## slab model of the orthorhombic Pca21 Hf0.5Zr0.5O2 (010) surface (free-standing, 4 cation layers), polar axis along c, alternating Hf and Zr planes, clean surfaces
LDA on r2SCAN+rVV10 geometries results
remark: not checked against measurements; it may have no barrier to the lower form; only metastable
surface energy γ (mean of both faces): 2.0 J/m²
total energy relative to the bulk m-phase (P21/c): 875.0 meV per cation
size of the vacuum-level shift from one face to the other: 0.00 eV

## T-phase (P42/nmc) HfO2 (110) film with 6 layers of metal ions and vacuum on both sides, indices for (a, b, c) = (3.6, 3.6, 5.2) Å, 2 NH3(ads) per 26 Å² on each side
PBEsol on r2SCAN+rVV10 geometries results
remark: not checked against measurements; it may have no barrier to the lower form; only metastable
surface energy γ (mean of both faces, relative to the crystal and free NH3 at 0 K): 0.8 J/m²
energy measured from the monoclinic (P21/c) bulk and a reservoir of free NH3 at 0 K: 354.8 meV per cation